Computed values

## PdNiGeSi [Pmn2<sub>1</sub>], biaxial ε<sub>∥</sub> = +1.5%, (001) plane
DFT (PBE) results
longest distance from Pd to its first shell of neighbours: 3.007 Å
strain normal to the (001) plane: -1.503 %